DFT results

With DFT (r2SCAN), we obtain for rhombohedral aluminum hafnium zirconium carbide Al4HfZrC5 in R3m, #160 a lattice constant a of 3.328 Å and a lattice constant c of 40.89 Å. With PBE+D3, we obtain for beta-germanium nitride in P63/m, #176 a calculated widest gap near the Fermi level of 2.166 eV and a calculated gap between filled and empty levels of 2.166 eV.